Computed values

Compound  Symmetry  Functional  Result
silver indium selenide (103) with a silver aluminum selenide (103) overlayer  -  r²SCAN+rVV10 with HSE06 band edges  barrier height for holes going from AgAlSe₂ to AgInSe₂ -0.401 eV; barrier height for electrons going from AgInSe₂ to AgAlSe₂ 1.03 eV
BaZrN₂(001) with a PZT 50/50 (110) [perovskite (100)] overlayer  -  r²SCAN+rVV10 with HSE06 band edges  barrier height for holes going from Pb₂ZrTiO₆ to BaZrN₂ -0.774 eV
CoNi₃Si₄  Pm  r²SCAN  V/N 11.8 Å^3/atom
Ru₄Si₃(001)/dicopper tin trisulfide (010) interface  -  r²SCAN+rVV10  shortest film–substrate distance 2.17 Å; interface dipole potential -0.424 eV